crystal & symmetry & case & method & remark & bulk modulus [GPa] & expt. \\
\hline
monoclinic barium azide (BaN$_6$) & P2$_1$/m & - & DFT (PBEsol) & - & 39 & bulk modulus = 42 GPa \\
monoclinic CuMn$_3$Ag$_2$ & Pm & - & PET-OMat-S (machine-learned potential) & doubtful & 87 & - \\
palmierite-type strontium orthovanadate & - & - & DFT (PBEsol) & - & 90 & - \\
trigonal ordered Cd$_{0.125}$Hg$_{0.375}$Zn$_{0.5}$Se & P3m1 & on the lattice of CdHg3Zn4S8 & Stillinger-Weber (force field) & - & 91 & - \\
monoclinic ordered Tl$_2$Cd$_{0.5}$Hg$_{0.5}$S$_2$ & P2/m & - & r2SCAN meta-GGA & - & 16 & - \\
CaCl2 & Pnma & - & CHGNet 0.3.0+D3(BJ) (machine-learned potential) & doubtful: it relaxed to a cell whose proportions differ from the given one's by over 8% & 20 & - \\
CsAgCdS2 & P2/c & - & PET-OMAD-S (machine-learned potential) & - & 20 & - \\
tetragonal FeCo$_2$Ni & I4/mmm & - & EAM (force field) & - & 162 & - \\
cubic Co$_2$AlSi & Fm$\bar{3}$m & spins ferromagnetic & rVV10 & - & 201 & - \\
monoclinic C$_{14}$H$_8$Se$_2$ & P2$_1$/c & on the lattice of C14H8S2 & PET-OMAD-S+D3(BJ) (machine-learned potential) & - & 19 & - \\
cubic FeCo$_2$Ga & Fm$\bar{3}$m & - & DFT (PBEsol) & - & 217 & - \\
cubic InMn$_4$NiSe$_8$ & F$\bar{4}$3m & - & r2SCAN meta-GGA & doubtful & 66 & - \\
KUF6 & R-3 & - & SevenNet-l3i5 (machine-learned potential) & - & 13 & - \\
orthorhombic TaW$_5$Re & Fmm2 & - & DFT (PBEsol) & - & 313 & - \\
tetragonal WCo$_2$Zn & P4/mmm & - & HSE06 hybrid DFT & - & 229 & - \\
V4PbC2As & P-6m2 & - & DFT (PBEsol) & - & 177 & - \\
Ga5AlSb3As3 & P3m1 & - & r2SCAN meta-GGA & - & 60 & - \\
HfZrPtCo & F-43m & - & HSE06 hybrid DFT & - & 160 & - \\
IrPb & Cmcm & - & DFT (PBEsol) & - & 146 & - \\
monoclinic Co$_5$NiSi$_6$ & C2/m & - & MACE-MPA-0 (machine-learned potential) & - & 249 & - \\
tetragonal W$_5$Se$_2$ & I4/mmm & - & r2SCAN+D3(BJ) & - & 119 & - \\
AsBa$_{4}$Br$_{5}$ & Immm & - & SOGGA & - & 23 & - \\
Ti2VMoC4 & C2/m & - & DFT (PBEsol) & - & 307 & - \\
Np2Pt2Tl & P4/mbm & - & MACE-MPA-0 (machine-learned potential) & not the ground state & 104 & - \\
tetragonal BeCN$_2$ & I$\bar{4}$2d & - & PET-OMat-S (machine-learned potential) & - & 109 & - \\
orthorhombic BaCa$_2$Sn & Cmcm & - & HSE06 hybrid DFT & - & 23 & - \\
Co7Sn & Fm-3m & - & r2SCAN meta-GGA & - & 174 & - \\
Ru2PtAl3 & P4/mmm & - & DFT (PBEsol) & - & 214 & - \\
hexagonal Hf$_6$CuTe$_2$ & P$\bar{6}$2m & - & PET-MAD-S 1.6 (machine-learned potential) & - & 123 & - \\
cubic Ta$_7$Ir & Im$\bar{3}$m & - & vdW-DF-C09 & - & 234 & - \\
tetragonal lead(II) sulfide (PbS) & I4/mmm & - & rev-vdW-DF2 & - & 57 & PbS (rock salt, Fm-3m): bulk modulus = 59.33 GPa (single crystal, from stiffness constants) \\
trigonal Ba$_2$CaSb$_2$ & P$\bar{3}$m1 & - & r2SCAN meta-GGA & - & 29 & - \\